DFT results

* amorphous SiO2 surface bearing 4.1 OH groups per nm², AsH3 adsorbed, slab cell with a surface area of 1.45 nm²: transition-state theory on ωB97M-V//r2SCAN+rVV10 (remark: not checked against measurements; one patch of a glass that a learned potential made; the slab has a lower form) Arrhenius activation energy of molecular desorption (250 °C) 0.30 eV, log10 of the rate constant of molecular desorption in s⁻¹ (150 °C) 11.0, log10 of the rate constant of molecular desorption in s⁻¹ (250 °C) 11.7, log10 of the rate constant of molecular desorption in s⁻¹ (350 °C) 12.1, log10 of the rate constant of molecular desorption in s⁻¹ (450 °C) 12.4